DFT results

We ran PBEsol on rescaled r2SCAN geometries on C bound to the Si vacancy in IrSi (Pnma, No. 62) (remark: not checked against measurements) and found that its base-10 logarithm of the number of vacancies per host atom needed to bind half of the carbon atoms at 100 °C is -28.5, its base-10 logarithm of the number of vacancies per host atom needed to bind half of the carbon atoms at 400 °C is -16.1 and its base-10 logarithm of the number of vacancies per host atom needed to bind half of the carbon atoms at 800 °C is -10.4.
When C bound to the Al vacancy in OsAl (Pm-3m, No. 221) is calculated with r2SCAN+rVV10 on rescaled r2SCAN geometries (remark: not checked against measurements; the lone vacancy reconstructs, with one Os atom moved from its own site to a site of Al), the base-10 logarithm of the number of vacancies per host atom needed to bind half of the carbon atoms at 100 °C is -10.5, the base-10 logarithm of the number of vacancies per host atom needed to bind half of the carbon atoms at 400 °C is -5.8 and the base-10 logarithm of the number of vacancies per host atom needed to bind half of the carbon atoms at 800 °C is -3.6.